DFT results

amorphous gallium zinc oxide with an atomic Ga:Zn ratio of 5:1, Ga atom (bonded to 5 O; 3.50 Å from the defect) at an O vacancy (charge 0; the missing O was bonded to 3 Ga; nearest metals Ga at 1.3 Å, Ga at 1.4 Å, Ga at 3.0 Å, Ga at 3.2 Å and Ga at 3.5 Å)
functional: LAK on r2SCAN geometries
remark: such values missed their lab check; a learned potential made the glass; includes a lasting rearrangement of the glass
C_Q (e²qQ/h) of ⁷¹Ga: 10.4 MHz

amorphous indium gallium oxide with an atomic In:Ga ratio of 1:2, Ga atom (bonded to 4 O at 1.77 to 1.92 Å), non-defective cell, melt-quench realization 8
functional: HSE06 on r2SCAN geometries
remark: such values missed their lab check; a learned potential made the glass
C_Q (e²qQ/h) of ⁷¹Ga: 23.3 MHz

amorphous In-Ga oxide (In:Ga = 2:1), Ga atom (bonded to 5 O at 1.84 to 2.00 Å), defect-free, quenched sample 7
functional: DFT-r2SCAN
remark: such values missed their lab check; a learned potential made the glass
C_Q (e²qQ/h) of ⁷¹Ga: 8.9 MHz
quadrupole asymmetry parameter η: 0.40

amorphous In-Ga oxide (In:Ga = 1:5), Ga atom (bonded to 4 O; 3.29 Å from the defect) at interstitial H (charge +1; as a hydroxyl; nearest metals Ga at 2.4 Å, Ga at 2.5 Å, Ga at 2.6 Å, Ga at 2.8 Å and Ga at 3.1 Å)
functional: DFT-r2SCAN
remark: such values missed their lab check; a learned potential made the glass; includes a lasting rearrangement of the glass
C_Q (e²qQ/h) of ⁷¹Ga: -28.4 MHz
quadrupole asymmetry parameter η: 0.75

amorphous InGaZnO_x (In/Ga/Zn molar ratio 2/3/1), Ga atom (bonded to 5 O; 3.25 Å from the defect) at an O vacancy with one H 2.1 Å away (charge -1; as H on metal; the missing O was bonded to 1 In and 2 Ga; the metals nearest to the vacant site are Ga at 1.6 Å, Ga at 1.6 Å, In at 2.3 Å, Ga at 3.5 Å and Ga at 3.8 Å)
functional: LAK on r2SCAN geometries
remark: such values missed their lab check; a learned potential made the glass; metals trap two of the electrons, and in HSE06 such forms are almost never as stable as charge +1
C_Q (e²qQ/h) of ⁷¹Ga: 15.1 MHz

amorphous InGaZnO_x (In/Ga/Zn molar ratio 1/2/1), Ga atom (bonded to 4 O; to 5 O without the defect; 2.81 Å from the defect) at interstitial H (charge -1; as H on metal; nearest metals Ga at 1.5 Å, Ga at 2.6 Å, Ga at 2.8 Å, Ga at 3.4 Å and Zn at 3.4 Å)
functional: DFT-r2SCAN
remark: such values missed their lab check; a learned potential made the glass; usually not the lowest form at this charge; includes a lasting rearrangement of the glass
C_Q (e²qQ/h) of ⁷¹Ga: 23.5 MHz
quadrupole asymmetry parameter η: 0.07

amorphous gallium zinc oxide with an atomic Ga:Zn ratio of 2:1, Ga atom (bonded to 4 O at 1.82 to 1.92 Å) (the higher in coupling of 2 such), non-defective cell, melt-quench realization 7
functional: HSE06 on r2SCAN geometries
remark: such values missed their lab check; a learned potential made the glass
C_Q (e²qQ/h) of ⁷¹Ga: -10.9 MHz

low-density a-InGaZnO4 model with ρ = 5.24 g·cm⁻³, Ga atom (bonded to 4 O; 3.56 Å from the defect) at interstitial H (charge +1; as a hydroxyl; nearest metals Ga at 2.4 Å, Ga at 2.6 Å, In at 2.8 Å, In at 3.1 Å and Zn at 3.3 Å)
functional: DFT-r2SCAN
remark: such values missed their lab check; a learned potential made the glass; includes a lasting rearrangement of the glass
C_Q (e²qQ/h) of ⁷¹Ga: -6.5 MHz
quadrupole asymmetry parameter η: 0.73